Simulation summary

Q: What does r2SCAN give for iron at an interstitial site in ordered Hf₀.₅Zr₀.₅O₂ (P1̄) (ordered alloy)?
A: The shortest Fe–O separation, defect charge +4 is 1.80 Å, the shortest Fe–O separation, defect charge +3 is 1.82 Å, the shortest Fe–O separation, defect charge 0 is 1.97 Å, the shortest Fe–O separation, defect charge -1 is 1.93 Å and the shortest Fe–O separation, defect charge -2 is 1.93 Å.